When SOBr2 (space group Pca21) is calculated with r2SCAN+rVV10, the n(S 3p) per atom summed over filled states is 2.6, the DOS-weighted average of E − E_VBM over occupied S 3p states is -5.18 eV, the n(Br 4p) per atom summed over filled states is 5.1, the DOS-weighted average of E − E_VBM over occupied Br 4p states is -1.29 eV, the n(O 2p) per atom summed over filled states is 4.6 and the DOS-weighted average of E − E_VBM over occupied O 2p states is -3.79 eV.
When SnCoMg (space group P4/nmm) is calculated with r2SCAN meta-GGA, the n(Co 3d) per atom summed over filled states is 8.1, the DOS-weighted average of E − E_F over occupied Co 3d states is -1.77 eV, the n(Sn 5s) per atom summed over filled states is 1.6, the DOS-weighted average of E − E_F over occupied Sn 5s states is -7.79 eV, the n(Sn 5p) per atom summed over filled states is 3.5 and the DOS-weighted average of E − E_F over occupied Sn 5p states is -2.97 eV.
When C2H6K3O8P (space group P-1) is calculated with r2SCAN+rVV10, the n(P 3p) per atom summed over filled states is 1.1, the DOS-weighted average of E − E_VBM over occupied P 3p states is -4.35 eV, the n(O 2p) per atom summed over filled states is 5.0 and the DOS-weighted average of E − E_VBM over occupied O 2p states is -2.53 eV.
We ran r2SCAN+U on VCsP2O7 (space group P21/c) and found that its n(Cs 5p) per atom summed over filled states is 6.0, its DOS-weighted average of E − E_VBM over occupied Cs 5p states is -7.32 eV, its n(V 3d) per atom summed over filled states is 3.0, its DOS-weighted average of E − E_VBM over occupied V 3d states is -2.27 eV, its n(P 3p) per atom summed over filled states is 1.1 and its DOS-weighted average of E − E_VBM over occupied P 3p states is -6.84 eV.
When Na2VOF5 (space group P1) is calculated with r2SCAN meta-GGA, the n(V 3d) per atom summed over filled states is 2.7, the DOS-weighted average of E − E_VBM over occupied V 3d states is -3.16 eV, the n(O 2p) per atom summed over filled states is 4.6, the DOS-weighted average of E − E_VBM over occupied O 2p states is -1.23 eV, the n(F 2p) per atom summed over filled states is 5.6 and the DOS-weighted average of E − E_VBM over occupied F 2p states is -1.82 eV.
When AuZrSb2 (space group Amm2) is calculated with r2SCAN meta-GGA, the n(Sb 5p) per atom summed over filled states is 3.5 and the DOS-weighted average of E − E_F over occupied Sb 5p states is -3.15 eV.
We ran r2SCAN+rVV10 on C13H13NO4 (space group P-1) and found that its n(N 2p) per atom summed over filled states is 3.0 and its DOS-weighted average of E − E_VBM over occupied N 2p states is -6.70 eV.
We ran r2SCAN meta-GGA on In3Sr4 (space group R-3) and found that its n(In 5s) per atom summed over filled states is 1.6, its DOS-weighted average of E − E_F over occupied In 5s states is -5.06 eV, its n(In 5p) per atom summed over filled states is 2.9 and its DOS-weighted average of E − E_F over occupied In 5p states is -1.04 eV.
We ran r2SCAN+rVV10 on C14H8N2O4 (space group Pc) and found that its n(N 2p) per atom summed over filled states is 2.7 and its DOS-weighted average of E − E_VBM over occupied N 2p states is -6.76 eV.
We ran r2SCAN+rVV10 on C3H4ON2S (space group P-1) and found that its n(C 2p) per atom summed over filled states is 2.2, its DOS-weighted average of E − E_VBM over occupied C 2p states is -6.44 eV, its n(H 1s) per atom summed over filled states is 0.6, its DOS-weighted average of E − E_VBM over occupied H 1s states is -7.26 eV, its n(O 2p) per atom summed over filled states is 4.6 and its DOS-weighted average of E − E_VBM over occupied O 2p states is -4.17 eV.
We ran r2SCAN meta-GGA on Na2ZnV2O7 (space group P-421m) and found that its n(Zn 3d) per atom summed over filled states is 9.9, its DOS-weighted average of E − E_VBM over occupied Zn 3d states is -3.95 eV, its n(V 3d) per atom summed over filled states is 3.0, its DOS-weighted average of E − E_VBM over occupied V 3d states is -3.08 eV, its n(O 2p) per atom summed over filled states is 4.9 and its DOS-weighted average of E − E_VBM over occupied O 2p states is -2.14 eV.
We ran r2SCAN meta-GGA on ZnAu2Sr (space group Pnma) and found that its n(Au 5d) per atom summed over filled states is 9.8, its DOS-weighted average of E − E_F over occupied Au 5d states is -4.65 eV, its n(Zn 3d) per atom summed over filled states is 10 and its DOS-weighted average of E − E_F over occupied Zn 3d states is -7.56 eV.